Relaxed structures from a DFT study of these cases, among others:
- a parallel bilayer of MgBr2 on HfSe2 in AbC AbC stacking; sites lettered from the bottom, anions in capitals, strained to a common lattice
- a parallel bilayer of MgBr2 on HfSe2 in AbC BcA stacking; sites lettered from the bottom, anions in capitals, strained to a common lattice
- a parallel bilayer of MgBr2 on HfSe2 midway between AbC AbC and AbC BcA stacking; sites lettered from the bottom, anions in capitals, strained to a common lattice
- a parallel bilayer of MgBr2 on HfSe2 in AbC CaB stacking; sites lettered from the bottom, anions in capitals, strained to a common lattice
- a parallel bilayer of MgBr2 on HfSe2 sliding from AbC AbC to AbC BcA stacking; sites lettered from the bottom, anions in capitals, strained to a common lattice
- a parallel bilayer of MgBr2 on HfSe2 with its upper layer shifted 1/6 of the cell's long diagonal from AbC CaB stacking; sites lettered from the bottom, anions in capitals, strained to a common lattice
- a parallel bilayer of MgBr2 on HfSe2 with its upper layer shifted 5/12 of the cell's long diagonal from AbC CaB stacking; sites lettered from the bottom, anions in capitals, strained to a common lattice
- a parallel bilayer of MgBr2 on HfSe2 with its upper layer shifted 7/12 of the cell's long diagonal from AbC CaB stacking; sites lettered from the bottom, anions in capitals, strained to a common lattice

They can include metastable forms, forms that only their symmetry keeps from distorting, and reference structures, such as a clean host or a free molecule. Many lattices were held, and may come from another functional.

A free-standing sheet (2 Br, 1 Hf, 1 Mg and 2 Se atoms), relaxed in r2SCAN+rVV10:
6
Lattice="3.2682 -1.8869 0 3.2682 1.8869 0 0 0 24" pbc="T T F"
Se 0 0 7.021
Hf 2.179 0 8.569
Se 4.358 0 10.116
Br 4.358 0 13.947
Mg 0 0 15.463
Br 2.179 0 16.979

A free-standing sheet (2 Br, 1 Hf, 1 Mg and 2 Se atoms), relaxed in r2SCAN+rVV10 with the layers' lateral shift held:
6
Lattice="3.2682 -1.8869 0 3.2682 1.8869 0 0 0 24" pbc="T T F"
Se 0.001 0 7.138
Hf 2.181 0 8.686
Se 4.354 0 10.233
Br 5.456 0 13.83
Mg 1.087 0 15.347
Br 3.262 0 16.863

A free-standing sheet (2 Br, 1 Hf, 1 Mg and 2 Se atoms), relaxed in r2SCAN+rVV10:
6
Lattice="3.2682 -1.8869 0 3.2682 1.8869 0 0 0 24" pbc="T T F"
Se 0 0 7.314
Hf 2.179 0 8.863
Se 4.358 0 10.41
Br 0 0 13.654
Mg 2.179 0 15.169
Br 4.358 0 16.685

A free-standing sheet (2 Br, 1 Hf, 1 Mg and 2 Se atoms), relaxed in r2SCAN+rVV10 with the layers' lateral shift held:
6
Lattice="3.2682 -1.8869 0 3.2682 1.8869 0 0 0 24" pbc="T T F"
Se 6.535 0 7.282
Hf 2.178 0 8.83
Se 4.359 0 10.377
Br 0.541 0 13.686
Mg 2.725 0 15.203
Br 4.905 0 16.719

A free-standing sheet (2 Br, 1 Hf, 1 Mg and 2 Se atoms), relaxed in r2SCAN+rVV10 with the layers' lateral shift held:
6
Lattice="3.2682 -1.8869 0 3.2682 1.8869 0 0 0 24" pbc="T T F"
Se 0 0 7.254
Hf 2.179 0 8.801
Se 4.358 0 10.348
Br 1.087 0 13.715
Mg 3.269 0 15.231
Br 5.448 0 16.747

A free-standing sheet (2 Br, 1 Hf, 1 Mg and 2 Se atoms), relaxed in r2SCAN+rVV10 with the layers' lateral shift held:
6
Lattice="3.2682 -1.8869 0 3.2682 1.8869 0 0 0 24" pbc="T T F"
Se 0 0 7.263
Hf 2.179 0 8.81
Se 4.357 0 10.358
Br 1.636 0 13.705
Mg 3.813 0 15.222
Br 5.99 0 16.738

A free-standing sheet (2 Br, 1 Hf, 1 Mg and 2 Se atoms), relaxed in r2SCAN+rVV10:
6
Lattice="3.2682 -1.8869 0 3.2682 1.8869 0 0 0 24" pbc="T T F"
Se 0 0 7.281
Hf 2.179 0 8.829
Se 4.358 0 10.377
Br 2.179 0 13.687
Mg 4.358 0 15.203
Br 0 0 16.719

A free-standing sheet (2 Br, 1 Hf, 1 Mg and 2 Se atoms), relaxed in r2SCAN+rVV10 with the layers' lateral shift held:
6
Lattice="3.2682 -1.8869 0 3.2682 1.8869 0 0 0 24" pbc="T T F"
Se 6.535 0 7.132
Hf 2.177 0 8.68
Se 4.36 0 10.227
Br 3.26 0 13.835
Mg 5.449 0 15.353
Br 1.095 0 16.869

A free-standing sheet (2 Br, 1 Hf, 1 Mg and 2 Se atoms), relaxed in rev-vdW-DF2:
6
Lattice="3.2638 -1.8843 0 3.2638 1.8843 0 0 0 24" pbc="T T F"
Se 0 0 7.022
Hf 2.176 0 8.589
Se 4.352 0 10.155
Br 4.352 0 13.908
Mg 0 0 15.444
Br 2.176 0 16.979

A free-standing sheet (2 Br, 1 Hf, 1 Mg and 2 Se atoms), relaxed in rev-vdW-DF2 with the layers' lateral shift held:
6
Lattice="3.2638 -1.8843 0 3.2638 1.8843 0 0 0 24" pbc="T T F"
Se 0.001 0 7.136
Hf 2.178 0 8.704
Se 4.348 0 10.27
Br 5.45 0 13.794
Mg 1.085 0 15.33
Br 3.256 0 16.864

A free-standing sheet (2 Br, 1 Hf, 1 Mg and 2 Se atoms), relaxed in rev-vdW-DF2:
6
Lattice="3.2638 -1.8843 0 3.2638 1.8843 0 0 0 24" pbc="T T F"
Se 0 0 7.309
Hf 2.176 0 8.876
Se 4.352 0 10.443
Br 0 0 13.622
Mg 2.176 0 15.157
Br 4.352 0 16.691

A free-standing sheet (2 Br, 1 Hf, 1 Mg and 2 Se atoms), relaxed in rev-vdW-DF2 with the layers' lateral shift held:
6
Lattice="3.2638 -1.8843 0 3.2638 1.8843 0 0 0 24" pbc="T T F"
Se 6.526 0 7.275
Hf 2.175 0 8.842
Se 4.354 0 10.409
Br 0.538 0 13.656
Mg 2.721 0 15.191
Br 4.9 0 16.725

A free-standing sheet (2 Br, 1 Hf, 1 Mg and 2 Se atoms), relaxed in rev-vdW-DF2 with the layers' lateral shift held:
6
Lattice="3.2638 -1.8843 0 3.2638 1.8843 0 0 0 24" pbc="T T F"
Se 0 0 7.24
Hf 2.176 0 8.808
Se 4.352 0 10.375
Br 1.086 0 13.689
Mg 3.264 0 15.225
Br 5.441 0 16.76

A free-standing sheet (2 Br, 1 Hf, 1 Mg and 2 Se atoms), relaxed in rev-vdW-DF2 with the layers' lateral shift held:
6
Lattice="3.2638 -1.8843 0 3.2638 1.8843 0 0 0 24" pbc="T T F"
Se 0.001 0 7.249
Hf 2.176 0 8.815
Se 4.351 0 10.383
Br 1.633 0 13.681
Mg 3.808 0 15.217
Br 5.983 0 16.751

A free-standing sheet (2 Br, 1 Hf, 1 Mg and 2 Se atoms), relaxed in rev-vdW-DF2:
6
Lattice="3.2638 -1.8843 0 3.2638 1.8843 0 0 0 24" pbc="T T F"
Se 0 0 7.269
Hf 2.176 0 8.835
Se 4.352 0 10.403
Br 2.176 0 13.662
Mg 4.352 0 15.197
Br 0 0 16.732

A free-standing sheet (2 Br, 1 Hf, 1 Mg and 2 Se atoms), relaxed in rev-vdW-DF2 with the layers' lateral shift held:
6
Lattice="3.2638 -1.8843 0 3.2638 1.8843 0 0 0 24" pbc="T T F"
Se 6.527 0 7.128
Hf 2.174 0 8.696
Se 4.355 0 10.262
Br 3.256 0 13.802
Mg 5.442 0 15.338
Br 1.094 0 16.872

A free-standing sheet (2 Br, 1 Hf, 1 Mg and 2 Se atoms), relaxed in optB86b-vdW:
6
Lattice="3.2586 -1.8813 0 3.2586 1.8813 0 0 0 24" pbc="T T F"
Se 0 0 7.02
Hf 2.172 0 8.59
Se 4.345 0 10.159
Br 4.345 0 13.906
Mg 0 0 15.444
Br 2.172 0 16.98

A free-standing sheet (2 Br, 1 Hf, 1 Mg and 2 Se atoms), relaxed in optB86b-vdW with the layers' lateral shift held:
6
Lattice="3.2586 -1.8813 0 3.2586 1.8813 0 0 0 24" pbc="T T F"
Se 0.001 0 7.133
Hf 2.175 0 8.703
Se 4.341 0 10.272
Br 5.442 0 13.792
Mg 1.083 0 15.33
Br 3.251 0 16.867

A free-standing sheet (2 Br, 1 Hf, 1 Mg and 2 Se atoms), relaxed in optB86b-vdW:
6
Lattice="3.2586 -1.8813 0 3.2586 1.8813 0 0 0 24" pbc="T T F"
Se 0 0 7.303
Hf 2.172 0 8.873
Se 4.345 0 10.443
Br 0 0 13.623
Mg 2.172 0 15.16
Br 4.345 0 16.697

A free-standing sheet (2 Br, 1 Hf, 1 Mg and 2 Se atoms), relaxed in optB86b-vdW with the layers' lateral shift held:
6
Lattice="3.2586 -1.8813 0 3.2586 1.8813 0 0 0 24" pbc="T T F"
Se 6.516 0 7.269
Hf 2.171 0 8.839
Se 4.347 0 10.408
Br 0.537 0 13.657
Mg 2.717 0 15.194
Br 4.892 0 16.731

A free-standing sheet (2 Br, 1 Hf, 1 Mg and 2 Se atoms), relaxed in optB86b-vdW with the layers' lateral shift held:
6
Lattice="3.2586 -1.8813 0 3.2586 1.8813 0 0 0 24" pbc="T T F"
Se 0 0 7.235
Hf 2.172 0 8.805
Se 4.345 0 10.375
Br 1.084 0 13.69
Mg 3.259 0 15.228
Br 5.432 0 16.765

A free-standing sheet (2 Br, 1 Hf, 1 Mg and 2 Se atoms), relaxed in optB86b-vdW with the layers' lateral shift held:
6
Lattice="3.2586 -1.8813 0 3.2586 1.8813 0 0 0 24" pbc="T T F"
Se 0.001 0 7.245
Hf 2.173 0 8.814
Se 4.344 0 10.384
Br 1.631 0 13.681
Mg 3.801 0 15.219
Br 5.973 0 16.755

A free-standing sheet (2 Br, 1 Hf, 1 Mg and 2 Se atoms), relaxed in optB86b-vdW:
6
Lattice="3.2586 -1.8813 0 3.2586 1.8813 0 0 0 24" pbc="T T F"
Se 0 0 7.264
Hf 2.172 0 8.833
Se 4.345 0 10.403
Br 2.172 0 13.662
Mg 4.345 0 15.2
Br 0 0 16.736

A free-standing sheet (2 Br, 1 Hf, 1 Mg and 2 Se atoms), relaxed in optB86b-vdW with the layers' lateral shift held:
6
Lattice="3.2586 -1.8813 0 3.2586 1.8813 0 0 0 24" pbc="T T F"
Se 6.516 0 7.126
Hf 2.17 0 8.695
Se 4.348 0 10.264
Br 3.25 0 13.8
Mg 5.433 0 15.338
Br 1.092 0 16.875

A free-standing sheet (2 Br, 1 Hf, 1 Mg and 2 Se atoms), relaxed in LDA:
6
Lattice="3.2068 -1.8514 0 3.2068 1.8514 0 0 0 24" pbc="T T F"
Se 0 0 7.091
Hf 2.138 0 8.644
Se 4.276 0 10.197
Br 4.276 0 13.875
Mg 0 0 15.394
Br 2.138 0 16.91

A free-standing sheet (2 Br, 1 Hf, 1 Mg and 2 Se atoms), relaxed in LDA with the layers' lateral shift held:
6
Lattice="3.2068 -1.8514 0 3.2068 1.8514 0 0 0 24" pbc="T T F"
Se 0.001 0 7.213
Hf 2.14 0 8.767
Se 4.274 0 10.321
Br 5.351 0 13.752
Mg 1.067 0 15.271
Br 3.202 0 16.787

A free-standing sheet (2 Br, 1 Hf, 1 Mg and 2 Se atoms), relaxed in LDA:
6
Lattice="3.2068 -1.8514 0 3.2068 1.8514 0 0 0 24" pbc="T T F"
Se 0 0 7.406
Hf 2.138 0 8.96
Se 4.276 0 10.515
Br 0 0 13.559
Mg 2.138 0 15.077
Br 4.276 0 16.594

A free-standing sheet (2 Br, 1 Hf, 1 Mg and 2 Se atoms), relaxed in LDA with the layers' lateral shift held:
6
Lattice="3.2068 -1.8514 0 3.2068 1.8514 0 0 0 24" pbc="T T F"
Se 6.413 0 7.369
Hf 2.137 0 8.922
Se 4.277 0 10.477
Br 0.529 0 13.597
Mg 2.674 0 15.115
Br 4.814 0 16.632

A free-standing sheet (2 Br, 1 Hf, 1 Mg and 2 Se atoms), relaxed in LDA with the layers' lateral shift held:
6
Lattice="3.2068 -1.8514 0 3.2068 1.8514 0 0 0 24" pbc="T T F"
Se 0 0 7.327
Hf 2.138 0 8.88
Se 4.276 0 10.435
Br 1.067 0 13.638
Mg 3.207 0 15.157
Br 5.346 0 16.673

A free-standing sheet (2 Br, 1 Hf, 1 Mg and 2 Se atoms), relaxed in LDA with the layers' lateral shift held:
6
Lattice="3.2068 -1.8514 0 3.2068 1.8514 0 0 0 24" pbc="T T F"
Se 0 0 7.334
Hf 2.138 0 8.886
Se 4.275 0 10.442
Br 1.604 0 13.631
Mg 3.741 0 15.151
Br 5.879 0 16.667

A free-standing sheet (2 Br, 1 Hf, 1 Mg and 2 Se atoms), relaxed in LDA:
6
Lattice="3.2068 -1.8514 0 3.2068 1.8514 0 0 0 24" pbc="T T F"
Se 0 0 7.356
Hf 2.138 0 8.909
Se 4.276 0 10.465
Br 2.138 0 13.61
Mg 4.276 0 15.128
Br 0 0 16.644

A free-standing sheet (2 Br, 1 Hf, 1 Mg and 2 Se atoms), relaxed in LDA with the layers' lateral shift held:
6
Lattice="3.2068 -1.8514 0 3.2068 1.8514 0 0 0 24" pbc="T T F"
Se 0 0 7.204
Hf 2.137 0 8.757
Se 4.277 0 10.311
Br 3.202 0 13.762
Mg 5.346 0 15.28
Br 1.073 0 16.797

A free-standing sheet (2 Br, 1 Hf, 1 Mg and 2 Se atoms), relaxed in r2SCAN+rVV10 with the layers' lateral shift held:
6
Lattice="3.2682 -1.8869 0 3.2682 1.8869 0 0 0 24" pbc="T T F"
Se 3.268 1.885 7.197
Hf 2.179 -0.001 8.746
Se 4.358 0.004 10.293
Br 1.088 0.465 13.77
Mg 3.269 0.474 15.287
Br 5.448 0.477 16.803
